Calculated properties

When the initial uptake of Ge2H6 with no inhibitor on clean Si(100)-p(2×2) with buckled dimers vs. amorphous HfO2 with 6.7 OH/nm² (partial pressure of the precursor: 10 Pa) is calculated with transition-state theory on r²SCAN+rVV10 (no better than guessing on published processes) (remark: this method missed its lab check on sticking probabilities; first steps on ideal surfaces, not a film's selectivity; one patch of a glass that a learned potential made; the limits are for a further step that takes 1 s or no time; this approach missed its lab check on selectivity; uptake on HfO2 is rough), the lower bound on log10 of the ratio of the uptake rate on bare Si to that on HfO2 at 400 °C is 4.8, the lower bound on log10 of the ratio of the uptake rate on bare Si to that on HfO2 at 500 °C is 4.4, the lower bound on log10 of the ratio of the uptake rate on bare Si to that on HfO2 at 600 °C is 3.1, the upper bound on log10 of the ratio of the uptake rate on bare Si to that on HfO2 at 400 °C is 8.2, the upper bound on log10 of the ratio of the uptake rate on bare Si to that on HfO2 at 500 °C is 7.5 and the upper bound on log10 of the ratio of the uptake rate on bare Si to that on HfO2 at 600 °C is 7.1.